La3Mg4Rh4 (Immm) was studied in DFT-r2SCAN, where its volume per atom equals 21.6 Å^3/atom. Within DFT-r2SCAN, CaMg2Pt (Cmcm, #63) is found to have a volume per atom of 22.7 Å^3/atom. an Y2Ir2Ge(101) slab (C2/c, #15) was studied in DFT-r2SCAN, where its vacuum work function equals 3.63 eV. Within optB86b-vdW, KInO (C2/m, #12) is found to have a total magnetic moment per atom of 0.00 μB per atom. Within r²SCAN+U, Li7W5O16 (P-1) (remark: the magnetic order is undecided) is found to have a total magnetic moment per atom of 0.00 μB per atom. The (321) surface plane of TlGaTe2 (thallium gallium telluride) (I4/mcm, #140) was studied in DFT-r2SCAN, where its surface energy γ equals 0.22 J/m². Within DFT-r2SCAN, a LaOS(100) slab (Cmce, #64) (remark: may be polar) is found to have a surface energy γ of 1.78 J/m². Within DFT-HSE06, Mg7Ta16SbO48 (Fmmm, #69) is found to have a total magnetic moment per atom of 0.00 μB per atom.